Simulation summary

compound & symmetry & case & method & remark & total energy with respect to the P63mc-ordered phase [meV per atom] \\
\hline
ordered GaTe0.5S0.5 & P3m1 & P3m1 ordering, 17% unlike pairs & PET-OMAD-S+D3(BJ) (machine-learned potential) & - & -4.158 \\
SrCaNI & P-3m1 & P3m1 ordering, 50% unlike pairs & HSE06 & - & 0.373 \\
ordered GaTe0.5Se0.5 & P-3m1 & P-3m1 ordering, 0% unlike pairs & LDA & - & 0.075 \\
SbSeBr (antimony selenobromide) & P3m1 & P3m1 ordering, 12% unlike pairs & LDA & doubtful: it includes the strain energy of another functional's geometry & 146.3 \\